Computed values

MgAg5Ga6 (C2/m), neutral Mg-on-Ag antisite defect (next to 6 Ag and 6 Ga), 36-atom cell, from the pure elements by r2SCAN-L (remark: doubtful: it includes the strain energy of another functional's geometry) -> formation energy -0.3 eV
TiCr2 (Fd-3m), Ca atom occupying a Cr lattice site, 1 in 16 by r2SCAN+rVV10 -> average DOS within approximately ±0.4 eV of the Fermi level 0.888 states/eV per atom
HfTi3C2N2 (R3m), (11-20) surface, 4.6 Å film by HSE12 -> theoretical bandgap energy 0.0 eV
(100)-oriented RhPtNi2 surface (I-4m2), 5.5 Å film by DFT-PBEsol -> average DOS within approximately ±0.2 eV of the Fermi level 1.601 states/eV per atom, spin polarization P close to the Fermi level -24.95 %, largest single-site spin moment (m_max) 0.743 μ_B
Al2SnTe (I-42d) by DFT-PBEsol -> enthalpy of formation -0.1 eV atom⁻¹
RhPt2Zn (R-3m) by DFT-PBEsol -> average DOS within approximately ±0.2 eV of the Fermi level 1.229 states/eV per atom, average Fermi velocity 3.085 10⁵ m/s, spin polarization P close to the Fermi level 1.70 %, polycrystalline shear modulus in the Voigt-Reuss-Hill approximation 89.36 GPa, E_Hill 238.8 GPa, C11 380.7 GPa
AlFeNi2C (P4/mmm) by PBEsol+DMFT -> largest screened d-shell local moment in the paramagnetic phase 0.721 μ_B, largest instantaneous d-shell moment m_inst 1.822 μ_B, QP mass enhancement 1.944
(110)-oriented NaAlSe2 surface (I-42d), 7.0 Å film by evGW0@r2SCAN -> theoretical lowest direct bandgap 5.462 eV
Rh2NiAl3 (P2/m) by HISS (remark: doubtful: the cells may differ in a second way, such as a distortion that only some of them made, so their differences needn't come from the stated change) -> average DOS within approximately ±0.4 eV of the Fermi level 0.196 states/eV per atom
BaSrPt8B2 (P6/mmm), C substituting for B, 1 in 6 by DFT-r2SCAN -> unit-cell edge length a 5.608 Å, unit cell dimension c 7.478 Å, avg. dopant–NN distance (6 neighbors) 2.170 Å, volumetric strain based on volume per atom -0.163 %
(001)-oriented LiInF3 surface (P-1), 13.2 Å film by DFT-PBEsol -> E_surf 1.2 J m-2
Ga3PAsSb (Pmn21), neutral As-on-P antisite, 24-atom cell by GW (G0W0 from HSE06) -> theoretical widest band gap in the vicinity of the Fermi level 1.200 eV, theoretical electronic gap between occupied and empty levels 1.200 eV
(100)-oriented Si3Ge2Sn surface (I-4m2), 6.0 Å film, hydrogen-capped by WC -> ionisation energy 4.4 eV
Y2Cu3InGa4 (C222), Zn substituting for Ga (site 1 of 3), 1 in 12 by DFT-PBEsol -> substitutional energy 0.5 eV
Hf3S4Te2 (C2/m) by rVV10 -> bulk modulus K 29 GPa
CuAu-ordered CuInS2, Pb atom occupying an In lattice site, 1 in 8 by PBEsol+D3(BJ) (remark: doubtful: it includes the strain energy of another functional's geometry) -> substitutional energy 1.4 eV
Y3Al2 (P4/mbm), neutral vacancy on the Y sublattice (4-fold site), 30-atom cell, Al-rich by DFT-r2SCAN -> formation energy 1.6 eV
Cr4Al, (110) film, about 9 Å thick ({310} on the underlying cubic axes) by DFT (LDA) -> average DOS within approximately ±0.2 eV of the Fermi level 0.737 states/eV per atom
SiC (P3m1), Co atom occupying a Si lattice site (site 4 of 5), 1 in 20 by MACE-MPA-0 (machine-learned potential) -> substitutional energy 3.0 eV
La4SnPbGe4 (P4/m) by DFT-r2SCAN -> enthalpy of formation -0.9 eV atom⁻¹
Co4Pt5Ni4 (I4/m) by DFT-PBEsol (remark: without LO-TO splitting) -> highest-frequency Γ mode without LO–TO splitting 267 cm-1
Cs4CdZnPb2 (C2/m), Ag substituting for Cd, 1 in 4 by r2SCAN+rVV10 -> substitutional energy 0.7 eV
SrLa3Rh8 (R3m) by DFT-HSE06 -> average DOS within approximately ±0.4 eV of the Fermi level 0.497 states/eV per atom
(110)-oriented PdAl4Si surface (I4_1/amd), 4.2 Å film by DFT-r2SCAN -> mean nearest-neighbour (NN) spacing 2.493 Å, film thickness t from the outermost nuclear positions 2.445 Å, closest atom–atom distance 2.430 Å
IrRh3Cu3 (P6_3/m) by DFT-PBEsol -> mean atomic volume 13 Å³/atom
chalcopyrite AgAlTe2, Zr atom occupying an Al lattice site, 1 in 10 by DFT-HSE06 -> theoretical widest band gap in the vicinity of the Fermi level 1.251 eV, theoretical electronic gap between occupied and empty levels 1.251 eV, total spin magnetic moment of the cell 1 μ_B, largest single-site spin moment (m_max) 0.671 μ_B [experimental value: undoped AgAlTe2 (I-42d): band gap 2.27 eV]
FePtCu (Imm2) by DFT-r2SCAN -> mean atomic volume 13 Å³/atom
PdPtNi4B2 (Pm) by HSE03 -> theoretical bandgap energy 0.0 eV
BaPbHgO2Br2 (Cm) by DFT-PBEsol -> lowest q = 0 optical phonon frequency ν_opt (minus sign if imaginary) 49.03 cm-1
(010)-oriented Mn2HfWO8 surface (Cmmm), 7.0 Å film by DFT-r2SCAN (remark: not the ground state) -> ionisation energy 6.7 eV
MoZn3 (Pm-3m) by MS1 -> average DOS within approximately ±0.2 eV of the Fermi level 0.219 states/eV per atom, average Fermi velocity 5.272 10⁵ m/s
Bi5SbS3Te6 (Cm), sheet, 2 layers by rVV10 (remark: doubtful: the gap is so narrow that the bands may be inverted) -> electron effective mass m* 0.12 m_0